DFT results

We ran r²SCAN on r²SCAN+rVV10 geometries on a surface Ru atom (bonded to O and 9 Ru, and to F of the adsorbate; 1.1 Å below the adsorbate-free surface's top heavy atom) beside reacted SF6 (split into F3S (with no bond to the surface) and 3 × F (on Ru)) on O-precovered Ru(0001) (0.25 ML, hcp sites, 2×2) (coverage = 0.99/nm2) (remark: other products may be lower) and found that its Bader charge of Ru (ground state) is 0.40 e and its Bader charge of Ru (with the core hole, counting its charge) is 0.07 e.
We ran r²SCAN on r²SCAN+rVV10 geometries on a Ru atom (in C5H5Ru; bonded to 5 C, and to 4 W of the surface) of the adsorbed product of the step RuCp2 → Ru(C5H5)* + C5H5* on adsorbate-free W(110) (coverage = 0.88/nm2) (remark: the product may have lower forms) and found that its Bader charge of Ru (ground state) is -0.33 e, its Bader charge of Ru (with the core hole, counting its charge) is -0.56 e and its adsorbate's gain of Bader electrons with the core hole (which overstates the charge transfer) is 1.12.
We ran r²SCAN on r²SCAN+rVV10 geometries on a Ru atom (in C10H9Ru; bonded to 8 C, and to 2 Al and 2 Ru of the surface) of reacted RuCp2 (split into C10H9Ru (on Al and Ru) and H (on Ru)) on pristine RuAl (110) facet (coverage = 1.00/nm2) (remark: other products may be lower) and found that its Bader charge of Ru (ground state) is 0.12 e, its Bader charge of Ru (with the core hole, counting its charge) is -0.11 e and its adsorbate's gain of Bader electrons with the core hole (which overstates the charge transfer) is 0.92.
When amorphous HfSiO4 with one added Ru atom (net charge 0, mean of the cells) is calculated with r²SCAN (remark: a learned potential made the glass; an electronic state is unsure), the Bader charge of Ru (at the transition state of migration) is 0.28 e, the net spin moment (at the transition state of migration) is 2 μB, the distance from Ru to its nearest atom (at the transition state of migration) is 2.16 Å and the strain energy of the glass (at the transition state of migration) is 1.32 eV.
We ran rev-vdW-DF2 on one Ru atom on free-standing monolayer 1H-TaS2 with one S vacancy in the upper face (where it lands from below) and found that its Bader charge of Ru is 0.11 e, its Hirshfeld moment of Ru is 0.69 μB, its net spin moment is 1.01 μB, its shortest Ru-S distance is 2.22 Å and its shortest Ru-Ta distance is 2.69 Å.
When an isolated Ru atom on suspended single-layer h-BN containing a V_B, strained 2% biaxially in tension (relaxed adsorption geometry) is calculated with r²SCAN+rVV10, the Bader charge of Ru is 1.05 e, the Hirshfeld moment of Ru is 0.84 μB, the net spin moment is 1 μB and the shortest Ru-N distance is 1.90 Å.
When one Ru atom on a free-standing trigonal-prismatic (1H) WSe2 monolayer lacking one Se atom in the upper face and the Se atom directly beneath it (relaxed adsorption geometry) is calculated with r²SCAN+rVV10, the Bader charge of Ru is -0.02 e, the Hirshfeld moment of Ru is 1.78 μB, the net spin moment is 2 μB and the shortest Ru-W distance is 2.58 Å.
We ran r²SCAN on an extra Ru atom in amorphous Y2Si2O7 (charge +1, mean over cells' lowest sites) (remark: a learned potential made the glass) and found that its Bader charge of Ru is 0.63 e and its net spin moment is 1 μB.
We ran r²SCAN on vacancy-mediated ruthenium diffusion in titanium carbide (TiC) in Fm-3m (substitutional on the Ti site, paired with V_Ti) and found that its Bader charge of Ru (at the transition state) is 0.56 e, its magnetic moment of Ru (at the transition state) is 0.0 μB, its relaxation volume (at the transition state) is 4.6 Å³ and its shortest Ru-C distance (at the transition state) is 1.94 Å.
When ruthenium incorporated on the scandium sublattice in scandium trialuminide (Al3Sc) in Pm-3m is calculated with r²SCAN, the Bader charge of Ru is -2.97 e, the magnetic moment of Ru is 0.0 μB, the relaxation volume is -6.6 Å³ and the shortest Ru-Al distance is 2.43 Å.
We ran r²SCAN on an extra Ru atom in amorphous AlN (charge +1, mean over cells) (remark: a learned potential made the glass) and found that its Bader charge of Ru (at the transition state of migration) is 0.04 e, its net spin moment (at the transition state of migration) is 1.7 μB, its distance from Ru to its nearest atom (at the transition state of migration) is 2.03 Å and its strain energy of the glass (at the transition state of migration) is 3.22 eV.
We ran r²SCAN on diffusion of interstitial ruthenium in cobalt disilicide (CoSi2) in Fm-3m and found that its Bader charge of Ru (at the transition state) is -1.06 e, its magnetic moment of Ru (at the transition state) is 0.04 μB, its relaxation volume (at the transition state) is 13.9 Å³, its shortest Ru-Si distance (at the transition state) is 2.27 Å and its shortest Ru-Co distance (at the transition state) is 2.82 Å.